{"compound": "monocation [Co(C₃H₂O₄)(H₂O)₄]⁺ in water solution", "system": "octahedral, singlet, ligand bound by 2 carboxyl O; ligand, in any protonation state: malonate", "method": "ωB97M-V/SMD//B3LYP-D4 with no outer waters", "IAO-derived charge on the cobalt atom [e]": 1.49, "intrinsic atomic orbital charge on the malonate ligand [e]": -1.30, "mean IAO charge of the aqua ligands [e]": 0.20, "IAO partial charge of the most positively charged hydrogen atom [e]": 0.452}
{"compound": "In₂O₃ (amorphous)", "system": "mean spectrum of 8 random O atoms, pristine, quenched model 3, 1 eV broadening, energies calibrated against the measured ZnO peak", "method": "r²SCAN with a full core hole", "remark": "not checked against measurements; a learned potential made the glass", "O K-edge XANES peak height (absolute cross section, peak 1 of 2) [Mb]": 1.00, "peak absorption cross section at the oxygen K edge (2nd peak out of 2) [Mb]": 0.67}
{"compound": "Sr-substituted polar orthorhombic HfO₂ with Sr on 3.12% of cation sites and 1.56% of the O sites vacant to compensate it", "system": "(111) film with ε_xx = ε_yy = +2% in the film plane, one Hf₃₁SrO₆₃ SQS supercell, homogeneous reversal via space group Pbcm, O atoms traversing the cation planes", "method": "HSE06 on r²SCAN+rVV10 geometries", "calculated energy gap (at the transition state) [eV]": 5.0}
{"compound": "amorphous phase of Al₂SiO₅", "system": "reaction Si-O + HF → Si-F + H-O of one molecule with one Si-O bond, Si–O scission at a site chosen as representative, 1.64 Å bond, target Si bound to 4 O, leaving-group O shared by 1 Si and 1 Al with a bridging angle of 129°", "method": "r²SCAN+rVV10", "remark": "a learned potential made the glass; the molecule splits at another bond first", "zero-point energy correction to the reaction energy (relative to the free gas and the empty glass) [eV]": 0.14}
{"compound": "OH⁻ attack on a WO₂(OH)-OWO₂OH cluster representing WO₃ with W–O bond rupture in aqueous medium", "system": "no further explicit waters, etchant at 1 mol/L, hydrolysis", "method": "r²SCAN-D4/SMD//B3LYP-D4", "remark": "this method missed its lab check; includes the metal's uptake of water; the metal may hold too few waters; with so few waters the separated reactants lie too high, so the etchant seems too reactive; forms with a further bridge, which can be much lower, were left out", "Gibbs free energy of association of the separated reactants into the reactant complex at 25 °C [kJ mol⁻¹]": -153.3, "ΔG_TS relative to the free reactants for W–O bond scission at 25 °C [kJ mol⁻¹]": -135.0, "Gibbs energy ΔG of the post-reactive complex relative to the reactants at infinite separation (25 °C) [kJ mol⁻¹]": -140.0}
{"compound": "clean GaAs(001) with the β2(2×4) reconstruction", "system": "reaction In(CH3)3(g) → In(CH3)2* + CH3* (dissociative adsorption) at the two atoms of one dimer (bare As and bare As), outermost-layer dimer, 2.55 nm² slab cell", "method": "r²SCAN+rVV10", "remark": "not checked against measurements", "E_ads of the unreacted molecule (negative = bound) [eV]": -0.71, "E(product) − E(separated reactants) [eV]": -1.55}
{"compound": "aqueous conversion of [VCl(OH)(H2O)4]⁺ (octahedral, triplet) to [VCl(OH)(H2O)3]⁺ (trigonal bipyramidal, triplet)", "system": "balanced with H2O(l)", "method": "r²SCAN-D4/SMD//B3LYP-D4 with no outer waters", "remark": "not checked against measurements", "ΔG⦵ at 25 °C [kJ mol⁻¹]": 20.6}
{"compound": "RuSi", "space_group": "Pm-3m", "system": "Cl_Si", "method": "RPBE + defect scattering theory", "remark": "not checked against measurements; may not be converged with the cell's size", "residual resistivity per atomic percent in the dilute limit [μΩ cm per at.%]": 18.9}